Computed values

rock-salt PbSe (#225), Ag at an interstitial site (Agᵢ) by HSE => distance from the Ag atom to its nearest neighbour, Se (charge +1) 2.69 Å
cristobalite-like GeSe₂ (#122), Ag at an interstitial site (Agᵢ) by r2SCAN+rVV10 => distance from the Ag atom to its nearest neighbour, Se (charge +1) 2.62 Å, distance from the Ag atom to its nearest neighbour, Se (charge -1) 2.59 Å